r2SCAN meta-GGA predicts that ZnSeO<sub>3</sub> [No. 62] has a ratio of bulk to shear moduli (K/G) of 2.04, a v<sub>l</sub> of 5.29 km/s, a shear sound velocity of 2.88 km/s, a Debye sound velocity v<sub>D</sub> of 3.22 km/s, a Θ<sub>D</sub> of 425 K and a κ<sub>L</sub>,min of 1.2 W m⁻¹ K⁻¹.

r2SCAN meta-GGA gives ordered Mg<sub>0.5</sub>Hg<sub>0.5</sub>SiAs<sub>2</sub> [No. 82] a ratio of bulk to shear moduli (K/G) of 2.00, a v<sub>l</sub> of 4.69 km/s, a shear sound velocity of 2.57 km/s, a Debye sound velocity v<sub>D</sub> of 2.86 km/s, a Θ<sub>D</sub> of 297 K and a κ<sub>L</sub>,min of 0.66 W m⁻¹ K⁻¹.

r2SCAN+U predicts that γ-MnO<sub>2</sub> [No. 12] has a ratio of bulk to shear moduli (K/G) of 2.19, a v<sub>l</sub> of 7.73 km/s, a shear sound velocity of 4.12 km/s, a Debye sound velocity v<sub>D</sub> of 4.60 km/s, a Θ<sub>D</sub> of 643 K and a κ<sub>L</sub>,min of 2.0 W m⁻¹ K⁻¹.

r2SCAN+rVV10 gives PtSn<sub>5</sub>Se<sub>4</sub> [No. 139] (remark: metallic, and in good metals electrons carry most of the heat) a ratio of bulk to shear moduli (K/G) of 2.50, a v<sub>l</sub> of 3.59 km/s, a shear sound velocity of 1.83 km/s, a Debye sound velocity v<sub>D</sub> of 2.05 km/s, a Θ<sub>D</sub> of 210 K and a κ<sub>L</sub>,min of 0.47 W m⁻¹ K⁻¹.

r2SCAN meta-GGA gives IrPdSn<sub>2</sub> [No. 26] (remark: metallic, and in good metals electrons carry most of the heat) a ratio of bulk to shear moduli (K/G) of 2.40, a v<sub>l</sub> of 3.93 km/s, a shear sound velocity of 2.03 km/s, a Debye sound velocity v<sub>D</sub> of 2.28 km/s, a Θ<sub>D</sub> of 252 K and a κ<sub>L</sub>,min of 0.62 W m⁻¹ K⁻¹.

r2SCAN meta-GGA gives Zn3NF3 [Pm-3m] a ratio of bulk to shear moduli (K/G) of 2.39, a v<sub>l</sub> of 6.21 km/s, a shear sound velocity of 3.22 km/s, a Debye sound velocity v<sub>D</sub> of 3.60 km/s, a Θ<sub>D</sub> of 484 K and a κ<sub>L</sub>,min of 1.4 W m⁻¹ K⁻¹.

r2SCAN+rVV10 predicts that triclinic H<sub>3</sub>BO<sub>3</sub> has a ratio of bulk to shear moduli (K/G) of 1.90, a v<sub>l</sub> of 4.43 km/s, a shear sound velocity of 2.47 km/s, a Debye sound velocity v<sub>D</sub> of 2.75 km/s, a Θ<sub>D</sub> of 398 K and a κ<sub>L</sub>,min of 1.2 W m⁻¹ K⁻¹.

r2SCAN meta-GGA predicts that RhZn<sub>13</sub> [No. 12] (remark: metallic, and in good metals electrons carry most of the heat) has a ratio of bulk to shear moduli (K/G) of 2.30, a v<sub>l</sub> of 4.58 km/s, a shear sound velocity of 2.40 km/s, a Debye sound velocity v<sub>D</sub> of 2.68 km/s, a Θ<sub>D</sub> of 330 K and a κ<sub>L</sub>,min of 0.89 W m⁻¹ K⁻¹.

r2SCAN meta-GGA gives K4Al3Si3O12Cl [P-43n] a ratio of bulk to shear moduli (K/G) of 2.25, a v<sub>l</sub> of 7.48 km/s, a shear sound velocity of 3.95 km/s, a Debye sound velocity v<sub>D</sub> of 4.41 km/s, a Θ<sub>D</sub> of 507 K and a κ<sub>L</sub>,min of 1.3 W m⁻¹ K⁻¹.

r2SCAN+rVV10 predicts that Ba8Rh2O [C2/m] (remark: metallic, and in good metals electrons carry most of the heat) has a ratio of bulk to shear moduli (K/G) of 2.66, a v<sub>l</sub> of 2.20 km/s, a shear sound velocity of 1.10 km/s, a Debye sound velocity v<sub>D</sub> of 1.24 km/s, a Θ<sub>D</sub> of 105 K and a κ<sub>L</sub>,min of 0.20 W m⁻¹ K⁻¹.

r2SCAN meta-GGA predicts that Hf2ZrPtAu2Al3 [Amm2] (remark: metallic, and in good metals electrons carry most of the heat) has a ratio of bulk to shear moduli (K/G) of 2.01, a v<sub>l</sub> of 4.79 km/s, a shear sound velocity of 2.62 km/s, a Debye sound velocity v<sub>D</sub> of 2.92 km/s, a Θ<sub>D</sub> of 332 K and a κ<sub>L</sub>,min of 0.81 W m⁻¹ K⁻¹.

r2SCAN+rVV10 predicts that TiSeS [No. 160] has a ratio of bulk to shear moduli (K/G) of 2.02, a v<sub>l</sub> of 3.82 km/s, a shear sound velocity of 2.08 km/s, a Debye sound velocity v<sub>D</sub> of 2.32 km/s, a Θ<sub>D</sub> of 249 K and a κ<sub>L</sub>,min of 0.58 W m⁻¹ K⁻¹.

r2SCAN meta-GGA predicts that Y<sub>2</sub>ScGa<sub>2</sub> [No. 12] (remark: metallic, and in good metals electrons carry most of the heat) has a ratio of bulk to shear moduli (K/G) of 1.69, a v<sub>l</sub> of 4.86 km/s, a shear sound velocity of 2.79 km/s, a Debye sound velocity v<sub>D</sub> of 3.10 km/s, a Θ<sub>D</sub> of 319 K and a κ<sub>L</sub>,min of 0.69 W m⁻¹ K⁻¹.

r2SCAN meta-GGA gives Mn<sub>2</sub>FeGa [No. 225] (remark: metallic, and in good metals electrons carry most of the heat) a ratio of bulk to shear moduli (K/G) of 1.83, a v<sub>l</sub> of 5.06 km/s, a shear sound velocity of 2.85 km/s, a Debye sound velocity v<sub>D</sub> of 3.17 km/s, a Θ<sub>D</sub> of 399 K and a κ<sub>L</sub>,min of 1.1 W m⁻¹ K⁻¹.

r2SCAN meta-GGA predicts that Sm3Zn11 [Immm] (remark: metallic, and in good metals electrons carry most of the heat) has a ratio of bulk to shear moduli (K/G) of 1.93, a v<sub>l</sub> of 4.23 km/s, a shear sound velocity of 2.34 km/s, a Debye sound velocity v<sub>D</sub> of 2.61 km/s, a Θ<sub>D</sub> of 297 K and a κ<sub>L</sub>,min of 0.72 W m⁻¹ K⁻¹.

r2SCAN+rVV10 gives BiSiSe<sub>3</sub> [No. 148] a ratio of bulk to shear moduli (K/G) of 1.91, a v<sub>l</sub> of 2.86 km/s, a shear sound velocity of 1.59 km/s, a Debye sound velocity v<sub>D</sub> of 1.77 km/s, a Θ<sub>D</sub> of 175 K and a κ<sub>L</sub>,min of 0.37 W m⁻¹ K⁻¹.

r2SCAN+rVV10 gives CaRh<sub>4</sub>Bi<sub>12</sub> [No. 204] (remark: metallic, and in good metals electrons carry most of the heat) a ratio of bulk to shear moduli (K/G) of 2.30, a v<sub>l</sub> of 3.46 km/s, a shear sound velocity of 1.82 km/s, a Debye sound velocity v<sub>D</sub> of 2.03 km/s, a Θ<sub>D</sub> of 202 K and a κ<sub>L</sub>,min of 0.44 W m⁻¹ K⁻¹.

r2SCAN meta-GGA gives Sr<sub>2</sub>NiP<sub>2</sub> [No. 12] (remark: metallic, and in good metals electrons carry most of the heat) a ratio of bulk to shear moduli (K/G) of 1.57, a v<sub>l</sub> of 5.23 km/s, a shear sound velocity of 3.07 km/s, a Debye sound velocity v<sub>D</sub> of 3.40 km/s, a Θ<sub>D</sub> of 359 K and a κ<sub>L</sub>,min of 0.80 W m⁻¹ K⁻¹.

r2SCAN meta-GGA gives TiGaGe [Cmcm] (remark: metallic, and in good metals electrons carry most of the heat) a ratio of bulk to shear moduli (K/G) of 1.49, a v<sub>l</sub> of 5.76 km/s, a shear sound velocity of 3.43 km/s, a Debye sound velocity v<sub>D</sub> of 3.80 km/s, a Θ<sub>D</sub> of 450 K and a κ<sub>L</sub>,min of 1.1 W m⁻¹ K⁻¹.

r2SCAN meta-GGA predicts that Cu<sub>3</sub>O<sub>2</sub>F<sub>2</sub> [No. 14] has a ratio of bulk to shear moduli (K/G) of 2.82, a v<sub>l</sub> of 5.07 km/s, a shear sound velocity of 2.49 km/s, a Debye sound velocity v<sub>D</sub> of 2.80 km/s, a Θ<sub>D</sub> of 370 K and a κ<sub>L</sub>,min of 1.1 W m⁻¹ K⁻¹.

r2SCAN meta-GGA gives Ni<sub>5</sub>S<sub>4</sub> [No. 121] (remark: metallic, and in good metals electrons carry most of the heat) a ratio of bulk to shear moduli (K/G) of 2.65, a v<sub>l</sub> of 5.73 km/s, a shear sound velocity of 2.87 km/s, a Debye sound velocity v<sub>D</sub> of 3.22 km/s, a Θ<sub>D</sub> of 394 K and a κ<sub>L</sub>,min of 1.1 W m⁻¹ K⁻¹.

r2SCAN meta-GGA predicts that ordered BaZn<sub>2</sub>Ge<sub>1.5</sub>Si<sub>0.5</sub> [No. 115] (remark: metallic, and in good metals electrons carry most of the heat) has a ratio of bulk to shear moduli (K/G) of 1.58, a v<sub>l</sub> of 4.33 km/s, a shear sound velocity of 2.53 km/s, a Debye sound velocity v<sub>D</sub> of 2.81 km/s, a Θ<sub>D</sub> of 302 K and a κ<sub>L</sub>,min of 0.68 W m⁻¹ K⁻¹.

r2SCAN+rVV10 predicts that BiRuO5 [P1] has a ratio of bulk to shear moduli (K/G) of 2.06, a v<sub>l</sub> of 2.79 km/s, a shear sound velocity of 1.52 km/s, a Debye sound velocity v<sub>D</sub> of 1.69 km/s, a Θ<sub>D</sub> of 201 K and a κ<sub>L</sub>,min of 0.52 W m⁻¹ K⁻¹.

r2SCAN meta-GGA predicts that Ag2MgF4 [I4/mmm] has a ratio of bulk to shear moduli (K/G) of 6.19, a v<sub>l</sub> of 4.15 km/s, a shear sound velocity of 1.51 km/s, a Debye sound velocity v<sub>D</sub> of 1.72 km/s, a Θ<sub>D</sub> of 217 K and a κ<sub>L</sub>,min of 0.72 W m⁻¹ K⁻¹.

r2SCAN meta-GGA predicts that Ta<sub>2</sub>MnPt<sub>9</sub> [No. 123] (remark: metallic, and in good metals electrons carry most of the heat) has a ratio of bulk to shear moduli (K/G) of 2.25, a v<sub>l</sub> of 4.56 km/s, a shear sound velocity of 2.41 km/s, a Debye sound velocity v<sub>D</sub> of 2.69 km/s, a Θ<sub>D</sub> of 322 K and a κ<sub>L</sub>,min of 0.84 W m⁻¹ K⁻¹.

r2SCAN meta-GGA predicts that MnFeGa<sub>2</sub> [No. 47] (remark: metallic, and in good metals electrons carry most of the heat) has a ratio of bulk to shear moduli (K/G) of 1.76, a v<sub>l</sub> of 5.24 km/s, a shear sound velocity of 2.98 km/s, a Debye sound velocity v<sub>D</sub> of 3.32 km/s, a Θ<sub>D</sub> of 415 K and a κ<sub>L</sub>,min of 1.1 W m⁻¹ K⁻¹.

r2SCAN meta-GGA predicts that Ni<sub>5</sub>Si<sub>3</sub> [No. 108] (remark: metallic, and in good metals electrons carry most of the heat) has a ratio of bulk to shear moduli (K/G) of 3.55, a v<sub>l</sub> of 5.96 km/s, a shear sound velocity of 2.70 km/s, a Debye sound velocity v<sub>D</sub> of 3.04 km/s, a Θ<sub>D</sub> of 403 K and a κ<sub>L</sub>,min of 1.3 W m⁻¹ K⁻¹.

r2SCAN meta-GGA gives ScZr2Fe [Immm] (remark: metallic, and in good metals electrons carry most of the heat) a ratio of bulk to shear moduli (K/G) of 1.78, a v<sub>l</sub> of 5.15 km/s, a shear sound velocity of 2.92 km/s, a Debye sound velocity v<sub>D</sub> of 3.24 km/s, a Θ<sub>D</sub> of 356 K and a κ<sub>L</sub>,min of 0.83 W m⁻¹ K⁻¹.

r2SCAN meta-GGA predicts that SrLaAg<sub>3</sub> [No. 63] (remark: metallic, and in good metals electrons carry most of the heat) has a ratio of bulk to shear moduli (K/G) of 2.78, a v<sub>l</sub> of 3.18 km/s, a shear sound velocity of 1.57 km/s, a Debye sound velocity v<sub>D</sub> of 1.76 km/s, a Θ<sub>D</sub> of 173 K and a κ<sub>L</sub>,min of 0.38 W m⁻¹ K⁻¹.

r2SCAN meta-GGA predicts that SrCaAuN [No. 63] has a ratio of bulk to shear moduli (K/G) of 1.74, a v<sub>l</sub> of 3.95 km/s, a shear sound velocity of 2.25 km/s, a Debye sound velocity v<sub>D</sub> of 2.50 km/s, a Θ<sub>D</sub> of 267 K and a κ<sub>L</sub>,min of 0.60 W m⁻¹ K⁻¹.

r2SCAN meta-GGA gives KCa<sub>2</sub>(HPO<sub>4</sub>)(H<sub>2</sub>PO<sub>4</sub>)<sub>3</sub>·2H<sub>2</sub>O [No. 1] a ratio of bulk to shear moduli (K/G) of 2.36, a v<sub>l</sub> of 5.45 km/s, a shear sound velocity of 2.83 km/s, a Debye sound velocity v<sub>D</sub> of 3.17 km/s, a Θ<sub>D</sub> of 430 K and a κ<sub>L</sub>,min of 1.3 W m⁻¹ K⁻¹.

r2SCAN meta-GGA gives CeIr<sub>3</sub>B<sub>2</sub> [No. 191] (remark: metallic, and in good metals electrons carry most of the heat) a ratio of bulk to shear moduli (K/G) of 2.06, a v<sub>l</sub> of 5.33 km/s, a shear sound velocity of 2.89 km/s, a Debye sound velocity v<sub>D</sub> of 3.23 km/s, a Θ<sub>D</sub> of 403 K and a κ<sub>L</sub>,min of 1.1 W m⁻¹ K⁻¹.